Calculated properties

We ran strained cells' stresses (r2SCAN+D4) on orthorhombic Bi$_2$Se$_3$ (Pnma) (temperature: 300, bands: hse06, carriers: electrons, doping: 19) and found that its longitudinal modulus used as AMSET input is 44 GPa.
When CdZnTe2 (P-4m2) (temperature: 300, bands: hse06, carriers: electrons, doping: 19) is calculated with strained cells' stresses (r2SCAN+rVV10), the longitudinal modulus used as AMSET input is 71 GPa.
When NaBiTe$_2$ (R$\bar{3}$m) (temperature: 300, carriers: holes, doping: 19) is calculated with strained cells' stresses (r2SCAN+rVV10), the longitudinal modulus used as AMSET input is 58 GPa.
We ran strained cells' stresses (r2SCAN+rVV10) on Li$_4$AgCl$_5$ (I4/mmm) (temperature: 300, carriers: holes, doping: 19) and found that its longitudinal modulus used as AMSET input is 65 GPa.
When NaLiCo$_2$S$_4$ (P$\bar{3}$m1) (temperature: 300, bands: hse06, carriers: holes, doping: 19) is calculated with strained cells' stresses (r2SCAN), the longitudinal modulus used as AMSET input is 149 GPa.
When SnICl (Pnma) (temperature: 300, bands: hse06, carriers: holes, doping: 19) is calculated with strained cells' stresses (r2SCAN+rVV10), the longitudinal modulus used as AMSET input is 31 GPa.
When PdPtSBr2 (Cm) (temperature: 300, bands: hse06, carriers: electrons, doping: 19) is calculated with strained cells' stresses (r2SCAN+rVV10), the longitudinal modulus used as AMSET input is 52 GPa.
When LuAgSe$_2$ (P$\bar{3}$m1) (temperature: 300, carriers: holes, doping: 19) is calculated with strained cells' stresses (r2SCAN+rVV10), the longitudinal modulus used as AMSET input is 97 GPa.